Computed values

* a Si dangling bond (backed by three Si) with added OH near the interface of Si2N2O on Si(001), 1.0 Å into the Si from interface 2: DFT-r2SCAN (remark: one site in one model; the site was built around H, so may be tight; a lower structure may be missing; its depth differs with its charge; not checked against measurements) OH-radical binding energy (bound if >0), q = 0 before and after binding 4.33 eV, OH removal energy to a free OH radical with EF at the silicon valence-band maximum 4.33 eV, Eb relative to an isolated OH radical (positive if bound), EF at midgap of Si 4.33 eV, binding energy (positive if bound) relative to a free OH radical, Fermi level at the CBM of Si 4.24 eV